[transition-state theory on r2SCAN+rVV10 (no better than guessing on published processes)] bare Ru(0001) vs. a-SiO2 (4.1 OH/nm²), initial uptake of tricarbonyl(trimethylenemethane)ruthenium after the inhibitor aniline (100 Pa; a layer with a one-molecule gap in each cell wherever it stays), precursor partial pressure 10 Pa (remark: this method missed its lab check on sticking probabilities; first steps on ideal surfaces, not a film's selectivity; one patch of a glass that a learned potential made; the reference surface relaxed to a lower form; the slab has a lower form; this approach missed its lab check on selectivity; uptake on Ru(0001) may be too high): lg of the substrate-to-substrate uptake rate ratio, Ru(0001) divided by SiO2, T = 150 °C = 7.6